## SiC (space group P63mc), Mo on Si's site at the C core of the basal 90° Shockley partial, 4H polytype, Burgers vector 1/3⟨1-100⟩, line along ⟨11-20⟩, glide plane (0001), core structure: glide set, with the single-period reconstruction, one defect per 12.3 Å of line
dielectric-dependent r2SCAN hybrid on r2SCAN geometries results
remark: the same calculation in r2SCAN missed its lab check in Si; the clean core has a lower form, which was corrected for
binding energy to the dislocation in charge state 0 (positive = attractive): 1.89 eV

## cubic Si (space group Fd-3m), Si-site Nb at a perfect (undissociated) screw dislocation, Burgers vector 1/2⟨110⟩, line along ⟨110⟩, core structure: glide set, reconstructed with a double period, one defect per 15.4 Å of line
HSE06 on r2SCAN geometries results
remark: the same calculation in r2SCAN missed its lab check
binding energy to the dislocation (positive = attractive) at a Fermi level 0.22 eV above the VBM: 1.58 eV
binding energy to the dislocation (positive = attractive) at a Fermi level 0.95 eV above the VBM: 1.48 eV

## hexagonal ZnO (space group P6_3mc), Zn-site Al at an a+c mixed threading dislocation (TMD), b = (1/3)⟨11-23⟩, u = [0001], gliding on (1-100), lowest-energy core of those found, linear defect density 1/(10.4 Å)
HSE06 on r2SCAN geometries results
remark: the same calculation in r2SCAN missed its lab check in Si; the core shifts or is rebuilt, so it depends on the defects' spacing; may not be converged with the cell's size
binding energy to the dislocation (positive = attractive) at a Fermi level 0.14 eV above the VBM: 0.49 eV
binding energy to the dislocation (positive = attractive) at a Fermi level 2.45 eV above the VBM: 0.49 eV

## GaAs (space group F-43m), Ni on Ga's site at the As core of the Frank partial of vacancy type, Burgers vector 1/3⟨111⟩, line along ⟨110⟩, fault plane (111), lowest core structure found, one defect per 16.0 Å of line
dielectric-dependent r2SCAN hybrid on r2SCAN geometries results
remark: the same calculation in r2SCAN missed its lab check in Si; includes the potential of a charged line, which depends on the cell
binding energy to the dislocation in charge state -1 (positive = attractive): 0.46 eV

## CdTe (space group F-43m), interstitial H at the Te core of the 30° Shockley partial, Burgers vector 1/6⟨112⟩, line along ⟨110⟩, glide plane (111), lowest core structure found, one defect per 18.5 Å of line
r2SCAN meta-GGA results
remark: this method missed its lab check in Si; includes the potential of a charged line, which depends on the cell
binding energy to the dislocation in charge state +1 (positive = attractive): 1.18 eV

## AlAs (space group F-43m), Al vacancy at the Al core of the 30° Shockley partial, Burgers vector 1/6⟨112⟩, line along ⟨110⟩, glide plane (111), core structure: glide set, with its core atoms paired along the line, one defect per 16.1 Å of line
HSE06 on r2SCAN geometries results
remark: the same calculation in r2SCAN missed its lab check in Si; the core shifts or is rebuilt, so it depends on the defects' spacing; includes the potential of a charged line, which depends on the cell
defect–dislocation interaction energy at EF = Eg/2 above the VBM, attraction counted as positive, charge +1 at the core and -2 in bulk: 2.94 eV
binding energy to the dislocation in charge state +1 (positive = attractive): 3.46 eV
binding energy to the dislocation in charge state -1 (positive = attractive): 2.41 eV

## cubic Pt (space group Fm-3m), Sb solute substituting for Pt at the 60° dislocation with Burgers vector 1/2⟨110⟩, dislocation with b = 1/2⟨110⟩ lying along ⟨110⟩ in the (111) slip plane, defect–image distance 8.3 Å along the line
RPBE on PBEsol geometries results
remark: the same calculation in r2SCAN missed its lab check in other metals
dislocation binding energy Eb (Eb > 0 means attraction): 0.68 eV

## cubic Ge (space group Fd-3m), Ge-site Cr at a perfect (undissociated) screw dislocation, Burgers vector 1/2⟨110⟩, line along ⟨110⟩, core structure: glide set, reconstructed with a double period, one defect per 16.1 Å of line
HSE06 on r2SCAN geometries results
remark: the same calculation in r2SCAN missed its lab check in Si; an electronic state is unsure
binding energy to the dislocation in charge state -1 (positive = attractive): 1.35 eV

## cubic ZnTe (space group F-43m), H_i at the 30° Te-core Shockley partial, dislocation with b = 1/6⟨112⟩ and u = ⟨110⟩ on the (111) slip plane, lowest-energy core found, one defect per 17.3 Å of dislocation
dielectric-dependent r2SCAN hybrid on r2SCAN geometries results
remark: the same calculation in r2SCAN missed its lab check in Si; includes the potential of a charged line, which depends on the cell
binding energy to the dislocation in charge state +1 (positive = attractive): 1.46 eV

## GaN (space group P63mc), Ca on Ga's site at the threading edge (a-type) dislocation, Burgers vector 1/3⟨11-20⟩, line along [0001], glide plane (1-100), core structure: 8 ring, one defect per 10.4 Å of line
HSE06 on r2SCAN geometries results
remark: the same calculation in r2SCAN missed its lab check in Si; the clean core has a lower form, which was corrected for; the core shifts or is rebuilt, so it depends on the defects' spacing
binding energy to the dislocation in charge state -1 (positive = attractive): 3.07 eV
binding energy to the dislocation in charge state 0 (positive = attractive): 3.95 eV

## hexagonal AlN (space group P6_3mc), substitutional H on the N site at a pure-edge threading dislocation (b = a), Burgers vector 1/3⟨11-20⟩, line along [0001], glide plane (1-100), core structure: 4 ring, one defect per 10.0 Å of line
dielectric-dependent r2SCAN hybrid on r2SCAN geometries results
remark: the same calculation in r2SCAN missed its lab check in Si; the clean core has a lower form, which was corrected for; the core shifts or is rebuilt, so it depends on the defects' spacing
defect–dislocation interaction energy at EF = Eg/2 above the VBM, attraction counted as positive, charge 0 at the core and +2 in bulk: 3.92 eV

## cubic BAs (space group F-43m), Ge substituting for B at the B core of a 30° Shockley partial, Burgers vector 1/6⟨112⟩, line along ⟨110⟩, glide plane (111), core structure: glide set, with its core atoms paired along the line, one defect per 13.5 Å of line
HSE06 on r2SCAN geometries results
remark: the same calculation in r2SCAN missed its lab check in Si; includes the potential of a charged line, which depends on the cell
binding energy to the dislocation in charge state +1 (positive = attractive): 1.01 eV

## cubic GaP (space group F-43m), nickel on the gallium sublattice at the P-core 90° Shockley partial dislocation, Burgers vector 1/6⟨112⟩, line along ⟨110⟩, glide plane (111), core structure: glide set, with the double-period reconstruction, one defect per 15.4 Å of line
HSE06 on r2SCAN geometries results
remark: the same calculation in r2SCAN missed its lab check in Si; includes the potential of a charged line, which depends on the cell
defect–dislocation interaction energy at EF = Eg/2 above the VBM, attraction counted as positive, charge -2 at the core and -1 in bulk: 1.06 eV
binding energy to the dislocation in charge state -1 (positive = attractive): 0.77 eV
binding energy to the dislocation in charge state -2 (positive = attractive): 1.58 eV

## InP (space group F-43m), C on P's site at the P core of the 30° Shockley partial, Burgers vector 1/6⟨112⟩, line along ⟨110⟩, glide plane (111), core structure: glide set, with its core atoms paired along the line, one defect per 16.7 Å of line
HSE06 on r2SCAN geometries results
remark: the same calculation in r2SCAN missed its lab check in Si; includes the potential of a charged line, which depends on the cell
binding energy to the dislocation (positive = attractive) at a Fermi level 0.55 eV above the VBM: 0.40 eV
binding energy to the dislocation (positive = attractive) at a Fermi level 1.29 eV above the VBM: 0.40 eV

## cubic Ta (space group Im-3m), Ta interstitial at a ⟨100⟩ edge dislocation, dislocation with b = ⟨100⟩ lying along ⟨011⟩ in the (011) slip plane, defect–image distance 9.3 Å along the line
r2SCAN on PBEsol geometries results
remark: this method missed its lab check; may not be converged with the cell's size
dislocation binding energy Eb (Eb > 0 means attraction): 5.12 eV

## cubic Mo (space group Im-3m), Ge replacing Mo at a ⟨100⟩ dislocation of edge character, dislocation with b = ⟨100⟩ lying along ⟨011⟩ in the (011) slip plane, defect–image distance 8.9 Å along the line
r2SCAN on PBEsol geometries results
remark: this method missed its lab check in other metals
dislocation binding energy Eb (Eb > 0 means attraction): 1.62 eV